First-principles data

According to r2SCAN+SOC, Pd3Ag (space group Pm-3m, #221) has an orbital moment μL of Pd for spins parallel to the a axis of 0.020 Bohr magnetons.